Crystal, Symmetry, System, Theory, Remark, Result
intermediate for Y-O bond breaking in aqueous HCl etching of Y2O3 (cluster model Y(OH)F(H2O)-OY(OH)2(H2O)), -, "3 further explicit waters, etchant at 1 mol/L, its parts already together, a path on which the metal first binds the new group; at this point: with the bond whole and a new group other than water on the metal", B3LYP-D4/C-PCM, -, Y-O distance (bond to the leaving group) 2.253 Å; Y-Cl distance (new bond) 2.682 Å; angle between the new bond and the bond to the leaving group 172 degrees
zinc-blende SiGe, #216, "germanium–silicon divacancy, an ordered alloy, charge +1, spin 1/2, about Cs symmetry, nucleus: Si with 3 Ge at 2.39 to 2.40 Å, with the most spin", DD-PBE0 on HSE06 geometries, -, net spin on the atom (in its Voronoi cell) 0.378 electrons
bare wurtzite ZnO(10-10), -, "reaction Zn(acnac)* + Hacnac(g) → Zn(acnac)2* + H* (on O) (acnac = 4-iminopent-2-en-2-olate) at a top Zn atom (originally bonded to 3 O), 1.34 nm² cell", HSE06-D3(BJ)//r²SCAN+rVV10, not checked against measurements; a state may be metastable; crowded by its periodic images, reaction energy of the ligand's uptake -1.95 eV
"hydroxylated monoclinic HfO2(-111), with 2.3 terminal OH and 2.3 bridging OH per nm²", -, "C atom (bonded to 3 H and Al, and to Hf of the surface; one of 2 alike) of intact adsorbed AlMe3, coverage 0.76 per nm²", r²SCAN+rVV10, -, shortest bond length C-H 1.09 Å; longest bond length C-H 1.10 Å; bond length C-Al 2.08 Å; bond length C-Hf (to the surface) 2.56 Å; height above the adsorbate-free surface's top heavy atom 0.7 Å
the gas-phase reaction GeH3(hmds) → GeH2 + SiMe3(NHSiMe3), -, hmds: bis(trimethylsilyl)amido, r²SCAN-D4//PBE0-D3(BJ), not checked against measurements, activation enthalpy at 298 K (one step) 207.0 kJ/mol
complexation equilibrium [Co(H2O)6]²⁺ + C5H7O2⁻ ⇌ [Co(C5H7O2)(H2O)4]⁺ + 2 H2O in water, -, "ligand, in any protonation state: acetylacetonate", ωB97M-V/SMD//B3LYP-D4 with 12 explicit outer waters, this method missed its lab check; the method's mean absolute error on like measurements is 1.8 log units, log10 of the binding constant at 25 °C 7.8; standard Gibbs energy of reaction at 25 °C -44.2 kJ/mol
amorphous In-Ga-Zn oxide (In:Ga:Zn = 3:1:2), -, "O atom (bonded to 2 In and 2 Zn; 3.18 Å from the defect) at an O vacancy holding one H (charge -1; as H on metal; the missing O was bonded to 3 In and 1 Zn; nearest metals Zn at 1.7 Å, In at 2.1 Å, In at 2.4 Å, In at 2.5 Å and In at 3.5 Å)", r²SCAN, "such values missed their lab check; a learned potential made the glass; it may ionize in a larger cell; metals trap two of the electrons, and in HSE06 such forms are almost never as stable as charge +1; the sign means little, as η is near 1", quadrupole coupling C_Q of ¹⁷O 1.56 MHz; field-gradient asymmetry η 0.96
amorphous In-Ga-Zn oxide (In:Ga:Zn = 1:4:1), -, "O atom (bonded to 2 In and 1 Ga; 2.84 Å from the defect) at an O vacancy (charge +2; the missing O was bonded to 3 Ga; nearest metals Ga at 1.8 Å, Ga at 2.1 Å, Ga at 2.3 Å, In at 2.8 Å and Ga at 3.3 Å)", r²SCAN, "not checked against measurements; a learned potential made the glass; includes a lasting rearrangement of the glass; without the cell's charged background, about 0.2 eV higher per unit of positive charge; with the core hole its sign may differ", initial-state O 1s binding-energy shift (relative to its element's mean in the defect-free film) -0.31 eV; initial-state O 1s binding-energy shift (relative to the same atom without the defect) 0.21 eV
the gas-phase dissociation Co(SiCl3)(CO)4 → Co(SiCl3)(CO)3 + CO, -, -, PBE0-D3(BJ)//ωB97X-D3(BJ), not checked against measurements, bond dissociation energy at 0 K 1.58 eV
alpha-quartz SiO2, #154, "B on the Si site next to an O vacancy, M_tot = 0 μ_B at q = +1, M_tot = 1 μ_B at q = 0, metastable state at q = 0", HISS + one-dimensional multiphonon theory with HSE06 coupling, "one vibration describes it poorly; from an extrapolated curve; near or past the s-wave limit, so it only shows fast capture; such values missed their lab check badly, and real capture can be far faster", direct multiphonon capture cross-section at 300 K (electron capture at charge +1) 1.3e-14 cm²
Langmuir–Hinshelwood step cyclo[C(C(C)(CH2))CH(O)CHC(C)CHCH](a) + O(a) → cyclo[C(C(C)(CH2))CH(O)CC(C)CHCH](a) + OH(a) over Ru(0001), -, -, harmonic transition-state theory on rev-vdW-DF2, this method missed its lab check on barriers, "log10 of the forward rate constant in s⁻¹ (200 °C, per site at unit coverages) -9.0; log10 of the forward rate constant in s⁻¹ (300 °C, per site at unit coverages) -5.0; log10 of the forward rate constant in s⁻¹ (400 °C, per site at unit coverages) -2.2; log10 of the backward rate constant in s⁻¹ (300 °C, per site at unit coverages) 7.8"
gaseous LaHEt2, -, name: diethylhydridolanthanum, B2GP-PLYP-D3(BJ)//ωB97X-D3(BJ), not checked against measurements, vertical ionization energy 7.78 eV; adiabatic ionization energy (the cation is rearranged) 6.84 eV; vertical electron affinity 0.12 eV; adiabatic electron affinity 0.41 eV; anion vertical detachment energy 0.58 eV
second transition state in the aqueous cleavage of the Si-C bond of Si(OSiH3)3-CH3 (a cluster model of a low-k organosilicate) by water, -, "3 further explicit waters, in pure water, associative path; at this point: Si-C breaks and H transfer", B3LYP-D4/C-PCM, -, Si-C distance (bond to the leaving group) 2.070 Å; magnitude of the imaginary frequency 1296 cm-1
Si3N4 on (001) silicon, -, N atom (bonded to 4 Si at 1.83 to 1.95 Å; 5.4 Å from the defect's centre; 0.6 Å into the amorphous Si3N4 from the interface) at a Si vacancy with added 2 H (charge +1; spin moment 1 μB; 3.8 Å into the Si from the interface) in a stack, r²SCAN ΔSCF on HSE06 geometries, atoms' shifts narrowly missed their lab check; one small model of the interface; the mean of any spin-split line, core-level N 1s binding-energy shift (relative to the mean line inside the amorphous Si3N4 without the defect) 1.49 eV
low-density a-InGaZnO4 (ρ = 5.53 g/cm³), -, "O atom (neighbours Ga at 1.84 Å (which has 4 O), Ga at 1.85 Å (4 O), Zn at 2.05 Å (5 O); 3.44 Å from the defect) at an O vacancy (charge 0; the missing O was bonded to 2 In and 1 Ga; nearest metals In at 1.5 Å, In at 2.0 Å, Ga at 2.9 Å, Ga at 3.2 Å and In at 3.2 Å)", r²SCAN, such values missed their lab check; a learned potential made the glass, quadrupole coupling C_Q of ¹⁷O -4.91 MHz; field-gradient asymmetry η 0.84
(100)-oriented TiN with 16.8 × 10¹⁴ fluorine atoms/cm² added to its bare surface, -, "recoil ejection of F from the surface, F knocked outward at 0° to the surface normal, no atom higher, 1 F-Ti bond to the substrate, 0.71 nm² supercell at 0 K", r²SCAN, not checked against measurements, frozen-atom removal energy (to take neutral F far away with every atom frozen) 5.58 eV
SiBr* → Br* + Si* on Mo(110), -, -, harmonic transition-state theory on rev-vdW-DF2, this method missed its lab check on barriers; the saddle is mainly another motion than the bond's breaking, "log10 of the forward rate constant in s⁻¹ (200 °C) 9.6; log10 of the forward rate constant in s⁻¹ (300 °C) 10.1; log10 of the forward rate constant in s⁻¹ (400 °C) 10.4; log10 of the backward rate constant in s⁻¹ (300 °C, per site at unit coverages) 1.4"
reaction GeOCl2(g) + e⁻ → GeOCl(g) + Cl⁻(g), -, -, r²SCAN-D4//ωB97X-D3(BJ), not checked against measurements, thermochemical threshold energy at 0 K -0.30 eV
"initially bare Cu(100), after adsorbing 3.9 Cl per nm²", -, "removal of one surface atom as CuCl2(g), 1.01 nm² cell", RPBE//r²SCAN+rVV10, not checked against measurements; an upper bound, "removal energy (at the easiest site found, with any ligands taken from the surface) 3.01 eV"
untwisted (0°) InSe bilayer with AbbA BccB interlayer registry, -, "compressive normal stress of 0.5 GPa across the layers, letters run bottom to top, capital letters denote anions", optB86b-vdW, not checked against measurements, electrostatic potential step (vacuum above minus below) -11.4 mV; interlayer shear mode of rigid layers 14.8 cm-1; interlayer breathing mode of rigid layers 26.4 cm-1; mean electrostatic potential at the upper layer's atoms minus the lower's -11.8 mV
the reaction TiCpCl3* + SiH3* → TiCpCl2* + SiH3Cl* on Si-terminated TiSi(210) (axes b < c < a), -, -, r²SCAN+rVV10//rev-vdW-DF2, the same calculation in rev-vdW-DF2 missed its lab check, activation barrier from the separately adsorbed reactants 0.25 eV
"SiH2I* -> SiH2* + I* on IrSi(011) with Si termination, in the b < a < c setting", -, -, optB88-vdW//rev-vdW-DF2, not checked against measurements, reaction energy (each species adsorbed separately) -0.25 eV
the gas-phase reaction W(PF3)3 → W(PF3)2 + PF3, -, -, CCSD(T)//PBE0-D3(BJ), -, bond dissociation enthalpy at 298 K 285.5 kJ/mol
decomposition of SiH4* into SiH3* and H* over Ni/Si-terminated NiSi(010) (lattice constants ordered b < a < c), -, -, r²SCAN+rVV10//rev-vdW-DF2, the same calculation in rev-vdW-DF2 missed its lab check, activation barrier from the adsorbed reactant 0.18 eV; energy of the transition state relative to the gas-phase reactant -0.80 eV
"a rearranged form of bare C54-TiSi2(001), after adsorbing 15.3 Cl per nm²", -, 1.57 nm² cell, r²SCAN+rVV10, "a rebuilt layer, which a real surface needn't reach", mean Bader charge before the modification (lifted surface Si bonded to 3 Cl of the added atoms) -0.49 e; mean Bader charge after the modification (lifted surface Si bonded to 3 Cl of the added atoms) 2.10 e
S substituting for Al at the coincidence interface of Al-terminated θ-CuAl2(001) with TiN(001), -, "solute coverage 1 atom per 0.72 nm², 1:4 coincidence cell, 0° rotation, TiN strained 0.3% and 0.3%", GGA-PBEsol, "the same calculation in r2SCAN missed its lab check; an idealized interface, with no sites tried inside the TiN", Rice-Wang change in the work of separation per solute atom (negative if embrittling) (solute on the TiN fracture surface) 0.21 eV
bare Co(0001), -, "reaction Mo(C6H6)2 → Mo(C6H6)* + C6H6*, 0.84 nm² cell", optB88-vdW//r²SCAN+rVV10, not checked against measurements; a structure isn't fully relaxed, "reaction energy (from the separated reactants to the adsorbed products, with the surface annealed) -2.55 eV"
beta-Ga2O3, -, "O vacancy next to a H interstitial defect, 3-fold Ga-coordinated O site, mean distance 1.91 Å, total magnetic moment 0 μB for q = +3 and 1 μB for q = +2, metastable configuration for q = +3", DD-r²SCAN, it has rearranged away from the named sites; one charge is never the lowest (negative U); the pair isn't bound at some charges; one vibration describes it poorly; the host also self-traps holes; such values missed their lab check, emission width at 0 K (hole capture at charge +2) 0.47 eV
clean anatase-TiO2(101) slab, -, "surface Ti atom (bonded to 5 O, and to O of the adsorbate; 0.7 Å below the adsorbate-free surface's top heavy atom) beside intact adsorbed HCOOH, at a coverage of 0.86/nm²", r²SCAN+rVV10, -, shortest bond length Ti-O 1.82 Å; longest bond length Ti-O 2.08 Å; bond length Ti-O (to the adsorbate) 2.12 Å
the aqueous oxidation of the Si-Si bond of SiH2(OH)-SiH2CH3 (a cluster model of carbon-doped silicon) by H2O2, -, "3 further explicit waters, etchant at 1 mol/L, an alternative to the lowest path found, one-step oxidation", r²SCAN-D4/SMD//B3LYP-D4, this method missed its lab check, Gibbs energy barrier at 25 °C (largest rise from the reactants or any minimum reached first) 65.9 kJ/mol
gas-phase dissociative ionization e⁻ + Rh(NMe2)3 → Rh(NMe2)2⁺ + NMe2 + 2 e⁻, -, -, r²SCAN-D4//ωB97X-D3(BJ), not checked against measurements; the double hybrid and the other functionals disagree; a ground state's spin is unsure, thermochemical threshold energy at 0 K 9.03 eV
"F-adsorbed AlN(10-10) (θ = 8.6 F/nm², initially adsorbate-free surface)", -, "reaction 1/2 F2(g) → F(surface), 0.93 nm^2 surface supercell", rev-vdW-DF2//r²SCAN+rVV10, "not checked against measurements; a rebuilt layer, which a real surface needn't reach", mean reaction energy (from zero up to this coverage) -4.12 eV; mean reaction energy (from 6.5 per nm² up to this coverage) -3.91 eV